Crystal, System, Functional, Remark, Reaction barrier measured from the adsorbed reactant [eV], "Apparent activation barrier, referenced to the gas-phase reactant [eV]"
reaction Ru(cymene)(tmm)* → Ru(cymene)* + tmm* on Ru(0001) precovered with 1.9 tmm per nm², "1.59 nm² cell, cymene: p-cymene, tmm: trimethylenemethane", optB88-vdW//rev-vdW-DF2, "the same calculation in rev-vdW-DF2 missed its lab check on clean surfaces' barriers; only an estimate, as no saddle converged", 1.90, 0.61